First-principles data

[rVV10] Bi3SbS4Te2 in #8 (remark: doubtful: the cell and its end members may not have kept one structure): energy of mixing from Bi2S2Te and Sb2S2Te in the R3m structure = -7.037 meV/atom